Computed values

| Crystal | System | Functional | Remark | Result |
|---|---|---|---|---|
| La2O3(0001) (hexagonal, hydroxylated, 10.0 OH/nm²) | tetrakis(dimethylamido)hafnium adsorbed on a full inhibitor layer of aniline (bound by aniline + OH* → C6H6N* + H2O; 3.3 per nm²), less one molecule per cell,, slab cell with a surface area of 1.20 nm² | HSE06-D3(BJ)//r2SCAN+rVV10 | not checked against measurements; the slab has a lower form; the surface has many forms, and lower ones may exist | molecular adsorption energy (negative if bound) -1.03 eV |
| pristine Co(0001) | reaction Mo(cht)(CO)3 → Mo(cht)(CO)2* + CO* (Mo(cht)(CO)3 = tricarbonyl(cycloheptatriene)molybdenum), surface cell area 0.84 nm², p = 10 Pa | transition-state theory on rev-vdW-DF2//r2SCAN+rVV10 | this method missed its lab check on sticking probabilities | log10 of the net rate per site in s⁻¹, ignoring competing reactions (150 °C) 4.2; log10 of the net rate per site in s⁻¹, ignoring competing reactions (250 °C) 4.1; log10 of the net rate per site in s⁻¹, ignoring competing reactions (350 °C) 4.1; log10 of the net rate per site in s⁻¹, ignoring competing reactions (450 °C) 4.1 |
| amorphous HfO2 (6.7 OH per nm²) that has undergone O-H* + MoOF4 → O-MoOF3* + HF | reaction MoOF3* + H2 → MoHOF2* + HF, slab cell with a surface area of 1.19 nm² | HSE06-D3(BJ)//r2SCAN+rVV10 | not checked against measurements; an unconfirmed saddle; one patch of a glass that a learned potential made; the precursor's own reaction is doubtful | activation barrier (from the adsorbed state) 0.97 eV; transition-state energy (relative to the separated reactants) 0.86 eV |
| OH/H-terminated Si(100)-(2×1) (one of each per dimer, all OH on the same side of the dimer row) | (cyclopentadienyl)tris(dimethylamido)hafnium adsorbed, slab cell with a surface area of 1.18 nm² | HSE06-D3(BJ)//r2SCAN+rVV10 | not checked against measurements | molecular adsorption energy (negative if bound) -1.05 eV |